r2SCAN gives Ca₃Ni₈Sr (R3m) a magnetisation of 0.091 T and a spin polarisation at Fermi level of -17 %.

r2SCAN predicts that As₂MnZr (P4/nmm) has a magnetisation of 0.58 T and a spin polarisation at Fermi level of -56 %.

r2SCAN+rVV10 predicts that Cl₆PbPu (R3̄) has a magnetisation of 0.20 T.

r2SCAN gives Ba5PuN4F2 (Amm2) a magnetisation of 0.17 T.

r2SCAN+U gives Mn₆O₁₂Sb (R3̄) a magnetisation of 1.34 T and a spin polarisation at Fermi level of 100 %.

r2SCAN predicts that As₂MnRh (Pmn2₁) has a magnetisation of 0.62 T and a spin polarisation at Fermi level of 11 %.

r2SCAN predicts that AlMn₅V₄ (P4/mmm) has a magnetisation of 0.39 T and a spin polarisation at Fermi level of 14 %.

r2SCAN+rVV10 predicts that RbAgPuTeSe2 (P21/m) has a magnetisation of 0.27 T and a spin polarisation at Fermi level of 85 %.